According to transition-state theory on rev-vdW-DF2//r²SCAN+rVV10, bis(ethylcyclopentadienyl)ruthenium adsorbed on bare Rh(111) slab (10 Pa gas pressure, 0.99 nm² cell) (remark: this method missed its lab check on desorption; crowded by its periodic images; its electronic state is in doubt; r2SCAN+rVV10's magnetism here may be an artefact; the adsorbed molecule has a nearly broken bond) has a log₁₀ of the equilibrium fractional surface coverage of the undissociated molecule at 250 °C, reactions excluded of 0.0.
At the optB88-vdW//r²SCAN+rVV10 level, triethylaluminium adsorbed on a full inhibitor layer of aniline (bound by aniline → C6H6N* + ½ H2; 5.4 per nm²) on bare Cu(111) slab (A = 1.48 nm² per cell) (remark: not checked against measurements) shows an adsorption energy of the intact molecule, negative when bound of -0.71 eV.
According to transition-state theory on ωB97M-V//r²SCAN+rVV10, the reaction O-[C3H9Si]* + Al(iBu)3 → O-Al(iBu)2* + [C3H9Si]iBu (Al(iBu)3 = triisobutylaluminium) at a full inhibitor layer of (dimethylamino)trimethylsilane (bound by SiMe3(NMe2) + H* → SiC3H9* + C2H7N; 2.8 per nm²), less one molecule per cell, on amorphous SiO2 surface with an OH density of 4.1 nm⁻² (10 Pa gas pressure, 1.45 nm² cell) (remark: not checked against measurements; one patch of a glass that a learned potential made; the slab has a lower form; with estimated vibrations) has a log10(k/s⁻¹) from the adsorbed state at 250 °C of -11.3.
According to r²SCAN+rVV10, Mo(CO)6 adsorbed on a full inhibitor layer of ethanethiol (bound by EtSH → C2H5S* + ½ H2; 5.0 per nm²) on pristine (100) surface of TiN (A = 1.78 nm² per cell) (remark: its electronic state is in doubt) has a shortest oxygen–hydrogen distance, from the molecule to an inhibitor of 2.55 Å, a precursor Mo height relative to the top of the undisturbed layer (highest heavy atom) of 3.0 Å and a net Bader charge of the adsorbed molecule of -0.02 e.
According to ωB97M-V//r²SCAN+rVV10, an inhibitor layer of butanethiol (bound by BuSH + OH* → C4H9S* + H2O) on surface-hydroxylated (-111)-oriented monoclinic HfO2 carrying 2.3 terminally bound and 2.3 bridged OH per nm² (A = 1.31 nm² per cell) (remark: r2SCAN+rVV10 missed its lab check on layers' densities and losses; the full layer is unfavourable at 200 °C and 100 Pa) has an areal density at saturation (limit: no sites left, or further molecules bound more than 0.7 eV less strongly than the first) of 3.8 molecules per nm².
At the transition-state theory on r²SCAN+rVV10 level, the reaction HfCl4 → HfCl3* + Cl* at a full inhibitor layer of aniline (bound by aniline → C6H6N* + ½ H2; 4.0 per nm²) on O-precovered Ru(0001) (θ = 0.25 ML, hcp hollows, 2×2 structure) (10 Pa gas pressure, 1.76 nm² cell) (remark: not checked against measurements; an inhibitor lifts off the surface, over an unknown barrier; from a constrained structure, not a true saddle; includes a rearrangement of the surface; other bonds change too; the inhibitors move aside, over an unknown barrier; the product can fall back, so it assumes a further step that takes 1 s; the top may be a constrained point on the way into the layer; with estimated vibrations) shows a log10 of the net rate per site in s⁻¹ at 150 °C, ignoring competing reactions of -5.5, a log10 of the net rate per site in s⁻¹ at 250 °C, ignoring competing reactions of -6.4 and a log10 of the net rate per site in s⁻¹ at 350 °C, ignoring competing reactions of -7.5.
According to transition-state theory on r²SCAN+rVV10, the reaction MoCl5 → MoCl4* + Cl* at a full inhibitor layer of CF3C2H4SH (bound by CF3C2H4SH → C3H4SF3* + ½ H2; 6.1 per nm²) on bare W(110) slab (10 Pa gas pressure, 1.48 nm² cell) (remark: not checked against measurements; an inhibitor lifts off the surface, over an unknown barrier; from a constrained structure, not a true saddle; includes a rearrangement of the surface; the inhibitors move aside, over an unknown barrier; the top may be a constrained point on the way into the layer; with estimated vibrations) has an Arrhenius parameter Ea for the rate constant from the adsorbed state at 400 °C of 3.64 eV, a lg(A/s⁻¹) for the forward reaction of the adsorbed reactant, T = 400 °C of 11.8, a log10(k/s⁻¹) from the adsorbed state at 400 °C of -15.5 and a log10 of the reactive sticking coefficient at 400 °C of -30.5.
At the optB88-vdW//r²SCAN+rVV10 level, the reaction Ru(tmm)(CO)3 → Ru(tmm)(CO)2* + CO (Ru(tmm)(CO)3 = tricarbonyl(trimethylenemethane)ruthenium) on β-Si3N4(0001) terminated with 6.0 Cl/nm² and 6.0 NH/nm² (A = 1.50 nm² per cell) (remark: r2SCAN+rVV10 missed its lab check on barriers) shows an activation energy from the adsorbed state of 1.74 eV and a transition-state energy relative to the separated reactants of 1.26 eV.